Calculated properties

With r2SCAN+rVV10, we obtain for the band of the antisymmetric C-H stretch of CH3 bonded to N (2 modes per cell) at the reacting site before the step NMe2* → MeN=CH2* + H* (earlier: NMe2 is adsorbed alone) on clean Ru(0001) (1.0 nm² cell) a ⟨d⟩ of the stretching bonds of 1.098 angstrom and a bond-parallel Cartesian force constant k∥ between the two bonded atoms of 28.5 eV/Å². Calculations on the etch step (*O)3SiF + HF(g) + NH3(g) → (*O)2SiF2 + *OH + NH3(g) (HF breaking the Si-O back bond, with NH3 as the proton's relay) on non-crystalline SiO₂ with free OH at an areal density of 1.4 nm⁻² (at the Si that starts bonded to F at 1.58, O at 1.62, O at 1.64 and O at 1.66 Å, whose 1.66 Å bond breaks, 1.45 nm² cell) with r2SCAN+rVV10 (remark: this method missed its lab check on barriers; a barrierless path may exist; a higher saddle may lie on the way; one patch of a glass that a learned potential made; one site of one small amorphous model; other bonds change too; the saddle covers only a later part of the step; the surface is metastable, as it has a lower form) yield a largest forward energy span between any two states of the reaction profile, including desorption of 0.61 eV. With rev-vdW-DF2, we obtain for Al(N(CH3)2)3 adsorbed on Al-terminated RuAl(100) precovered with 1.9 dmbd per nm² (1.61 nm² cell, dmbd: 2,3-dimethylbutadiene) a d(Al–N) in the adsorbate of 1.79 angstrom and a d(C–N) in the adsorbate of 1.45 angstrom. With RPBE on rescaled r2SCAN geometries, we obtain for a freestanding 0.94 nm (111) film of Al₃Sc in Pm-3m (4 atomic layers, 300 K, current along [1-21]) (remark: not checked against measurements) a Sharvin conductance per unit width with EF shifted by -0.1 eV of 4.98 G₀/nm. Calculations on the gas-phase dissociative electron attachment e⁻ + TaFCl4 → TaCl4⁻ + F with CCSD(T)//ωB97X-D3(BJ) (remark: not checked against measurements; a ground state's spin is unsure) yield a thermodynamic threshold energy at 0 K of 3.54 eV. With RPBE on r2SCAN geometries, we obtain for a rhenium substitutional on scandium (Re_Sc) in ScAl in Pm-3m (rich limits set by the pure elements or spontaneous vacancies, ignoring other compounds) (remark: not checked against measurements) a defect formation energy of dissolved Re, Sc-rich chemical potentials, bulk Re reference of 1.63 eV and a defect formation energy of dissolved Re, Al-rich chemical potentials, bulk Re reference of 0.77 eV. Calculations on a rhodium substitutional on zirconium (Rh_Zr) in monoclinic ZrO₂ (charge 0, spin 1/2, about C1 symmetry, nucleus: Zr with 7 O at 2.06 to 2.28 Å, 3.41 Å from the atom with the most spin) with DD-PBE0 on HSE06 geometries (remark: hardly checked against measurements for such a metal; the isotropic part lacks core polarization) yield a ⁹¹Zr anisotropic hyperfine coupling constant b (A∥ = a + 2b) of -0.86 MHz. Calculations on Si₃Ge (space group P-4m2) in which As replaces 0.521% of the Si atoms (1.9×10²⁰ cm⁻³) (ordered alloy, periodic array of neutral dopants, site beside 2 Si and 2 Ge, at the undoped r2SCAN lattice, site symmetry mm2) with r²SCAN (remark: the same calculation in HSE06 missed its lab check; another form is close in energy, and other methods may prefer it) yield a SOC-induced change in the optical effective mass (undoped host, rigid-band approximation, same electron concentration) of 0.0 %. With GGA-PBEsol, we obtain for a vanadium interstitial in α-Al₂O₃ (in the lowest form on its migration path) (remark: not checked against measurements) a V_rel (q = +2, EF = VBM) of 13.7 Å³ and a relaxation volume for q = +2, EF at the CBM of 30.1 Å³. With HSE06 ΔSCF on r2SCAN+rVV10 geometries, we obtain for an O atom (bonded to C; O-C 1.14 Å; one of 3 alike) of intact adsorbed Mo(CO)6 on adsorbate-free β-Ga₂O₃(010) (coverage 0.73 per nm²) (remark: not checked against measurements; the surface is metastable, as it has a lower form) a core-level O 1s binding-energy shift relative to O bonded to C in gaseous hexacarbonylmolybdenum of -0.10 eV. With r2SCAN on r2SCAN+rVV10 geometries, we obtain for a C atom (in C5H4; bonded to H and 2 C, and to 2 W of the surface; one of 2 alike) of the adsorbed product of the step C5H5* → C5H4* + H* (earlier: Cp is adsorbed alone) on clean W(110) (coverage 0.88 per nm²) (remark: the product may have lower forms) a Bader atomic charge q(C) in the electronic ground state of -0.34 e, a net Bader charge of the core-ionized carbon atom, core-hole charge included of -1.30 e and an extra electrons in the adsorbate's Bader volumes with the core hole relative to the ground state (overestimate of charge transfer) of 0.77. With r2SCAN+rVV10, we obtain for a vacuum-separated Hf₀.₅Zr₀.₅O₂ (101) slab containing 8 cation planes and constructed from the non-centrosymmetric orthorhombic structure (space group Pca2_1) (polar axis c, Hf and Zr in alternate planes, with 1 × (3 O replaced by 2 N) on each face per 37 Å² cell, faces named by its polarization as cut) (remark: not checked against measurements; the film left that phase as it relaxed, and what it became depends on the search) an effective coordination number CN_eff for cation plane 7, starting from the surface with positive polarization charge of 6.1 and an effective coordination number CN_eff for cation plane 8, starting from the surface with positive polarization charge of 4.7. Calculations on SiH₂I₂ on Ni-terminated δ-Ni₂Si(100) (b < a < c setting) with 5.7 Cl nm⁻² preadsorbed (1.05 nm² cell) with RPBE//rev-vdW-DF2 (remark: the same calculation in rev-vdW-DF2 missed its lab check on clean surfaces; an adsorbed state may be short-lived; it may split as it lands; an adsorbate has partly split) yield a change in adsorption energy relative to the clean surface (positive = weaker binding) of 1.35 eV. Calculations on the third transition state in the aqueous cleavage of the Si-Si bond of Si(OH)F-Si on an edge of a ten-atom cage cut from silicon and capped with H, as on a (100) face (a cluster model of silicon) by water (helped by NH3) (3 further explicit waters, etchant at 1 mol/L, associative path; at this point: H transfer) with B3LYP-D4/C-PCM yield a Si–Si distance to the leaving group of 4.176 angstrom and an imaginary frequency (absolute value) of 946 cm⁻¹. With rev-vdW-DF2, we obtain for ZrCl₃ adsorbate on D0₂₃-type ZrAl₃(110), Al termination (remark: this method missed its lab check) an Ead (negative = bound) of -2.95 eV and a formation energy relative to Zr(s), HCl(g) and H₂(g) of -5.64 eV. With HSE06 on r2SCAN geometries, we obtain for a Zn atom (bonded to 3 O and 1 H; to 4 O without the defect; 1.69 Å from the defect) at interstitial H (charge -1; as H on metal; nearest metals Zn at 1.7 Å, Zn at 1.7 Å, Ga at 2.6 Å, Ga at 3.1 Å and In at 3.3 Å) in amorphous oxide with a metal composition of In:Ga:Zn = 1:4:1 (remark: such values missed their lab check; a learned potential made the glass; usually not the lowest form at this charge; the sign means little, as η is near 1) a QCC C_Q for Zn-67 of 11.2 MHz. Calculations on Ni on Mg's site in MgZn7Se8 in F-43m (an ordered alloy, with the pure elements as reservoirs) with r2SCAN with HSE06 band edges (remark: not checked against measurements) yield an E_form (EF at midgap) of 2.57 eV and a stable charge state q at midgap EF of 0.00 e. Calculations on zinc blende ZnO with Co on 8.33% of the cation sites (stress-free, one quasi-random Zn44Co4O48 cell) with r²SCAN (remark: not checked against measurements; a structure has almost no gap, so the k-mesh may be too coarse; an electronic state is unsure) yield a ΔE relative to wurtzite of 16.9 meV per formula unit. With HSE06 ΔSCF on r2SCAN geometries, we obtain for the nearest metal to an H on metal at an O vacancy holding two H (charge +2) in amorphous ternary oxide containing indium and gallium in a mole ratio of 1 to 1 (remark: not checked against measurements; a learned potential made the glass; some sites aren't minima in HSE06) a 1σ spread of the Ga 2p core-level binding-energy shift over 7 sites where that atom is Ga of 0.31 eV. Calculations on Be on Ga's site next to Mn on Ga's site in wurtzite GaN in P63mc (charge -1, spin 2, about Cs symmetry, nucleus: N with 1 Be at 1.83 Å, 1 Mn at 1.92 Å and 2 Ga at 1.97 Å, 1.92 Å from the atom with the most spin) with r2SCAN on HSE06 geometries (remark: in a test radical the isotropic part was over 25% off the all-electron value) yield a ¹⁴N isotropic hyperfine coupling constant of -2.19 MHz and an axial part b of the ¹⁴N hyperfine interaction (A∥ = a_iso + 2b) of -1.88 MHz. Calculations on the aqueous cleavage of the Si-H bond of Si-H at a corner of a ten-atom cage cut from silicon and capped with H, as on a (111) face (a cluster model of silicon) by acid hydrolysis with H3O⁺ (3 further explicit waters, etchant at 1 mol/L, direct path with no adduct) with ωB97M-V/SMD//B3LYP-D4 (remark: this method missed its lab check; probably too high, as the hydronium must stay beside the bond) yield an electronic complexation energy (reactant complex minus separated reactants) of -22.5 kJ/mol, an electronic energy of the transition state in which Si-O forms, Si-H breaks and 2 H are transferred, measured from the separated reactants of 138.3 kJ/mol and an electronic energy of the post-reaction complex with respect to the separated reactants of -39.8 kJ/mol. With ωB97M-V/SMD//B3LYP-D4, we obtain for the aqueous reaction H7FO6Si5 (SMILES F[Si]12O[SiH2]O[SiH](O[SiH2]O1)O[SiH2]O2) + H3PO4 → H10FO10PSi5 (SMILES O=P(O)(O)O[Si]1(F)O[SiH2]O[SiH](O[SiH2]O)O[SiH2]O1) (undissociated molecules at 1 mol/L in pure water, no explicit solvent) (remark: checked against only a few measurements) a free energy of reaction ΔGr (T = 25 °C) of 16.5 kJ/mol and an Eel(products) − Eel(reactants) of -38.3 kJ/mol. With r²SCAN, we obtain for a Zn atom (bonded to 4 O; 2.94 Å from the defect) at an O vacancy with one H 3.9 Å away (charge -1; as H on metal; the missing O was bonded to 1 Ga and 3 Zn; the metals nearest to the vacant site are Zn at 1.5 Å, Zn at 1.6 Å, Zn at 1.8 Å, Zn at 2.0 Å and Zn at 3.3 Å) in amorphous ternary oxide containing gallium and zinc in a mole ratio of 1 to 2 (remark: not checked against measurements; a learned potential made the glass; metals trap two of the electrons, and in HSE06 such forms are almost never as stable as charge +1; without the cell's charged background, about 0.2 eV higher per unit of positive charge; with the core hole its sign may differ) an initial-state zinc 1s core-electron binding energy minus its mean value in the film without defects of 0.10 eV and a Zn 1s binding energy shift in the initial-state approximation, relative to the same atom without the defect of 0.24 eV. Calculations on an ordered monolayer of the carboxylic acid C8H8O2 (R-COOH → RCOO* + H*, R = benzyl, H* on a surface anion) on clean AlN(10-10) (2.59 molecules per nm², 2 per cell) with rev-vdW-DF2 (remark: this kind of calculation missed its lab check; such changes were mostly too negative) yield a change in work function after coating, taken as the vacuum-level step with band bending neglected of -1.42 eV. Calculations on diffusion of interstitial boron in TaSi₂ in P6₂22 (in the fastest direction, within the (001) plane, under 1 bar each of B2H6 and H2, as if the solution stayed dilute and no compound formed) with r2SCAN + harmonic transition-state theory (remark: not checked against measurements) yield a log₁₀ of the permeability Φ (atoms m⁻¹ s⁻¹) at 100 °C of -20.4, a log₁₀ of the permeability Φ (atoms m⁻¹ s⁻¹) at 400 °C of 1.1 and a log₁₀ of the permeability Φ (atoms m⁻¹ s⁻¹) at 800 °C of 11.2. Calculations on an ordered monolayer of the thiol C6HF5S (R-SH → RS* + H*, R = pentafluorophenyl, H* on a surface anion) on bare SnO₂(110) in the rutile structure (2.33 molecules per nm², 1 per cell) with rev-vdW-DF2 (remark: this kind of calculation missed its lab check; sensitive to the slab's thickness) yield a height of the monolayer's topmost atom above that of the uncoated surface, excluding hydrogen atoms of 4.4 angstrom. Calculations on the reaction Ga(tfac)* + 2 F* → Ga vacancy + GaF2(tfac)(g) (tfac = trifluoroacetylacetonate) at a top Ga atom (originally bonded to 5 F) on GaF3(01-12) at its fivefold site (2.01 nm² cell) with RPBE//r2SCAN+rVV10 (remark: not checked against measurements) yield a desorption energy (E_des) of the etch product of 1.29 eV. Calculations on gaseous W(CO)4(NCMe)⁻ (doublet, anion of: (acetonitrile)tetracarbonyltungsten) with ωB97X-D3(BJ) yield a q_Hirshfeld(W) of 0.05 e, a lowest Hirshfeld charge on any carbonyl ligand of -0.25 e, a highest Hirshfeld charge on any carbonyl ligand of -0.16 e, a Hirshfeld fragment charge, MeCN of -0.28 e and an unpaired spin population on tungsten from Hirshfeld analysis of 0.32. Calculations on an O atom (bonded to 1 In and 2 Ga; 2.63 Å from the defect) at an O vacancy holding one H (charge +1; as H on metal; the missing O was bonded to 3 Ga; nearest metals Ga at 1.7 Å, Ga at 1.9 Å, Ga at 2.2 Å, In at 3.2 Å and Ga at 3.7 Å) in amorphous ternary oxide containing indium and gallium in a mole ratio of 1 to 2 with r²SCAN (remark: such values missed their lab check; a learned potential made the glass; includes a lasting rearrangement of the glass) yield a ¹⁷O quadrupolar coupling constant C_Q of 5.44 MHz and an EFG asymmetry parameter η of 0.81. Calculations on vacancy-mediated migration of hafnium in TaN in P-62m (on Ta's site, paired with a vacancy of Ta) with r²SCAN yield a Bader atomic charge of hafnium in the transition-state configuration of 2.11 e, a magnetic moment of Hf at the transition state of 0 μB, a relaxation volume ΔV_rel at the transition state of 2.0 Å³ and a nearest hafnium-nitrogen distance at the transition state of 2.15 angstrom. Calculations on a titanium–vacancy defect pair (Ti_Mg–V_Mg) in MgO (charge +2, spin 1, about C2v symmetry, nucleus: Mg with 6 O at 2.00 to 2.24 Å, 2.24 Å from the atom with the most spin, mean of 2 alike) with DD-PBE0 on HSE06 geometries (remark: HSE06, which gave the structure, may spread the hole too far) yield a ²⁵Mg quadrupolar coupling constant CQ of 6.51 MHz and a site spin magnetisation (Voronoi-cell integration) of 0.009 electrons. Calculations on an O atom (bonded to 1 In and 3 Zn; 2.86 Å from the defect) at interstitial H (charge +1; as a hydroxyl; nearest metals Zn at 2.3 Å, Zn at 2.4 Å, In at 2.5 Å, In at 2.7 Å and Zn at 2.9 Å) in amorphous ternary oxide containing indium and zinc in a mole ratio of 1 to 5 with HSE06 on r2SCAN geometries (remark: such values missed their lab check; a learned potential made the glass) yield a ¹⁷O quadrupolar coupling constant C_Q of 1.93 MHz.